Calculated properties

1. rhombohedral BeHgZn2S4 (space group #160), -0.75% uniaxial strain parallel to [1-100]: PBEsol strain energy per atom 0.262 meV/atom, uniaxial stress (tension positive) -0.578 GPa
2. trigonal Cd2HgZnTe4 (space group #156), applied [0001]–[11-20] shear of +6.75%: Stillinger-Weber (force field) strain energy per atom 7.426 meV/atom, stress in shear 1.103 GPa
3. trigonal AgAlS2 (space group #156), (11-20) biaxial strain, ε = -2.4%: PET-OMAD-S+D3(BJ) (machine-learned potential) strain energy per atom 11.85 meV/atom, mean in-plane stress (negative in compression) -4.492 GPa
4. monoclinic Cs2CaCd2S4 (space group #12), +2.4% uniaxial strain parallel to [100]: AM05 strain energy per atom 1.608 meV/atom, uniaxial stress (tension positive) 0.821 GPa
5. chalcostibite CuSbS2 (space group #62), (100) biaxial strain, ε = -1.2%: PET-OMat-S+D3(BJ) (machine-learned potential) strain energy per atom 2.405 meV/atom, mean in-plane stress (negative in compression) -1.617 GPa
6. orthorhombic Ba3SrHf4O12 (space group #38), +3.6% biaxial (001) strain at constant perpendicular cell length: PET-MAD-S 1.6 (machine-learned potential) strain energy per atom 40.27 meV/atom, mean in-plane stress (negative in compression) 11.72 GPa
7. tetragonal MgCdSe2 (space group #115), (001) biaxial strain, ε = -3.6%: LDA strain energy per atom 10.36 meV/atom, mean in-plane stress (negative in compression) -1.771 GPa
8. tetragonal LaCu2BiO2Se2 (space group #99), (100) biaxial strain, ε = +1.5%: LDA strain energy per atom 3.705 meV/atom, mean in-plane stress (negative in compression) 2.275 GPa
9. orthorhombic SrZrO3 (space group #62), (001) biaxial strain, ε = +2%: r2SCAN+D3(BJ)-ATM+SOC strain energy per atom 9.546 meV/atom, mean in-plane stress (negative in compression) 5.425 GPa
10. monoclinic Cu2ZnSiS4 (space group #7), -2% uniaxial strain parallel to [100]: r²SCAN strain energy per atom 3.450 meV/atom, uniaxial stress (tension positive) -3.082 GPa
11. Rb4KH5 (space group R-3m), -3% biaxial strain in the (0001) plane: BEEF-vdW strain energy per atom 4.502 meV/atom, mean in-plane stress (negative in compression) -0.839 GPa
12. tetragonal Cu3Sc3SiSe8 (space group #81), (001) biaxial strain, ε = -2.4%: r2SCAN+SOC strain energy per atom 2.797 meV/atom, mean in-plane stress (negative in compression) -0.775 GPa
13. tetragonal LiCu2BiS4 (space group #121), (001) biaxial strain, ε = +0.75%: PET-MAD-S 1.6 (machine-learned potential) strain energy per atom 0.377 meV/atom, mean in-plane stress (negative in compression) 0.386 GPa
14. trigonal Ga3AlN4 (space group #156), (0001) biaxial strain, ε = -1.2%: PBEsol strain energy per atom 4.575 meV/atom, mean in-plane stress (negative in compression) -5.452 GPa
15. cubic LaCu4In (space group #216), (001) biaxial strain, ε = -1%: r²SCAN strain energy per atom 1.410 meV/atom, mean in-plane stress (negative in compression) -1.380 GPa
16. tetragonal B2NP (space group #122), (001) biaxial strain, ε = -1.2%: SevenNet-l3i5 (machine-learned potential) strain energy per atom 3.266 meV/atom, mean in-plane stress (negative in compression) -5.164 GPa
17. hexagonal Mg3ZnO4 (space group #187), +3% uniaxial strain parallel to [11-20]: r²SCAN strain energy per atom 2.886 meV/atom, uniaxial stress (tension positive) 2.764 GPa
18. Ag2CdSnSTe3 (space group Cm), -3% uniaxial strain along [010], other dimensions held: r²SCAN strain energy per atom 6.197 meV/atom, uniaxial stress (tension positive) -2.131 GPa
19. rhombohedral CdCN2 (space group #166), +0.75% uniaxial strain parallel to [11-20]: PBEsol strain energy per atom 0.181 meV/atom, uniaxial stress (tension positive) 0.592 GPa
20. alpha-GeTe, -1% uniaxial strain parallel to [1-100]: LDA strain energy per atom 0.670 meV/atom, uniaxial stress (tension positive) -0.827 GPa
21. rhombohedral Li3NbS3Te (space group #160), (0001) biaxial strain, ε = +1%: PBEsol strain energy per atom 0.270 meV/atom, mean in-plane stress (negative in compression) 0.152 GPa
22. greenockite (CdS), +1% uniaxial strain parallel to [0001]: Stillinger-Weber (force field) strain energy per atom 0.852 meV/atom, uniaxial stress (tension positive) 1.101 GPa
23. monoclinic V10InGa (space group #12), (100) biaxial strain, ε = -1%: PET-OMAD-S (machine-learned potential) strain energy per atom 2.296 meV/atom, mean in-plane stress (negative in compression) -2.650 GPa
24. rhombohedral PtSSe (space group #166), applied [1-100]–[0001] shear of +1.8%: rVV10 strain energy per atom 0.209 meV/atom, stress in shear 0.162 GPa
25. monoclinic Cd2HgZnSe4 (space group #8), (001) biaxial strain, ε = +0.8%: r²SCAN strain energy per atom 0.683 meV/atom, mean in-plane stress (negative in compression) 0.498 GPa
26. Ca3SnF2 (space group Cmcm), +0.8% biaxial strain in the (001) plane: r²SCAN strain energy per atom 0.721 meV/atom, mean in-plane stress (negative in compression) 0.625 GPa
27. rhombohedral Cs3PS3 (space group #160), +0.75% uniaxial strain parallel to [1-100]: r²SCAN strain energy per atom 0.087 meV/atom, uniaxial stress (tension positive) 0.105 GPa
28. delafossite YCuO2 (space group R-3m), -2% uniaxial strain along [11-20]: r2SCAN+D3(BJ) strain energy per atom 2.983 meV/atom, uniaxial stress (tension positive) -3.162 GPa
29. orthorhombic RuGa2 (space group #70), +2.25% biaxial (001) strain at constant perpendicular cell length: SCAN+rVV10 strain energy per atom 17.63 meV/atom, mean in-plane stress (negative in compression) 7.950 GPa
30. LiO (space group P42/mnm), -3% biaxial strain in the (001) plane, other dimensions held: PBEsol+D3(BJ) (remark: doubtful: it relaxed to a cell whose proportions differ from the given one's by over 8%) strain energy per atom 4.600 meV/atom, mean in-plane stress (negative in compression) -2.802 GPa
31. cubic HfAuGa (space group #216), (001) biaxial strain, ε = +2%: PET-OMat-S (machine-learned potential) strain energy per atom 7.675 meV/atom, mean in-plane stress (negative in compression) 2.989 GPa
32. rhombohedral GeSb2Se4 (space group #166), -1.5% uniaxial strain parallel to [0001]: r2SCAN+rVV10 strain energy per atom 0.715 meV/atom, uniaxial stress (tension positive) -0.605 GPa